DFT results

| crystal | space group | case | functional | remark | low-temperature effective formation energy at exact stoichiometry [eV] |
|---|---|---|---|---|---|
| Al3 Y1 | P6₃/mmc | Y interstitial | r2SCAN + dilute-defect thermodynamics | not checked against measurements; a host atom left its site as it relaxed | 5.47 |